Simulation summary

We ran r2SCAN on monoclinic Hg1 S3 Te1 (P2₁/c) and found that its total magnetic moment per atom is 0.00 Bohr magnetons per atom.

We ran r2SCAN on orthorhombic Cd1 Mg1 O3 Zn1 (Cmc2₁) and found that its total magnetic moment per atom is 0.00 Bohr magnetons per atom.

We ran r2SCAN on Ti2V4Mo3C9 (P-6m2) and found that its total magnetic moment per atom is 0.00 Bohr magnetons per atom.

When monoclinic Ge2 S6 Te1 (Cc) is calculated with r²SCAN+rVV10, the total magnetic moment per atom is 0.00 Bohr magnetons per atom.

We ran r²SCAN+U on monoclinic Fe1 Ga2 In2 N1 O7 Zn1 (Cm) and found that its total magnetic moment per atom is 0.00 Bohr magnetons per atom.

We ran r²SCAN+U on triclinic F1 H1 Mg2 O9 P2 V2 (P1̄) and found that its total magnetic moment per atom is 0.00 Bohr magnetons per atom.

When orthorhombic Cu4 Se5 Te1 (Pmmn) is calculated with r2SCAN, the total magnetic moment per atom is 0.00 Bohr magnetons per atom.

We ran r2SCAN on tetragonal Co5 Li3 Pt8 (P4/mmm) and found that its total magnetic moment per atom is 0.81 Bohr magnetons per atom.

We ran r²SCAN+rVV10 on triclinic C1 Pt3 Te1 (P1̄) and found that its total magnetic moment per atom is 0.00 Bohr magnetons per atom.

When NbSi2N4 (P63/mmc) is calculated with r2SCAN, the total magnetic moment per atom is 0.00 Bohr magnetons per atom.

When monoclinic Co1 Pd5 Si2 (P2₁/m) is calculated with r2SCAN (remark: the magnetic order is undecided), the total magnetic moment per atom is 0.22 Bohr magnetons per atom.

When orthorhombic B6 Co1 Sc1 V1 (Pmma) is calculated with r2SCAN, the total magnetic moment per atom is 0.00 Bohr magnetons per atom.

We ran r2SCAN on orthorhombic Au1 Cs1 Hg1 (Pnma) and found that its total magnetic moment per atom is 0.00 Bohr magnetons per atom.

We ran r2SCAN on monoclinic Bi2 Ca1 S6 Zr1 (P2₁/m) and found that its total magnetic moment per atom is 0.00 Bohr magnetons per atom.

We ran r2SCAN on triclinic Mo1 O1 Ta1 (P1̄) and found that its total magnetic moment per atom is 0.00 Bohr magnetons per atom.

When tetragonal Cr1 Mo3 (P4/nmm) is calculated with r2SCAN, the total magnetic moment per atom is 0.00 Bohr magnetons per atom.